Formula & Symmetry & System & Functional & Remark & Substitution energy [eV] \\
\hline
Fr$_{2}$LaAgBr$_{6}$ (francium lanthanum silver bromide) & Fm$\bar{3}$m, #225 & Se replacing Br (Se$_{Br}$), 1 in 18 & r2SCAN meta-GGA & - & 2.66 \\
ordered Sc$_{0.8}$Ga$_{0.2}$N & I4/mmm, #139 & Ti replacing Sc (Ti$_{Sc}$) (site 2 of 2), 1 in 20 & r2SCAN+rVV10 & doubtful: it includes the strain energy of another functional's geometry & 0.44 \\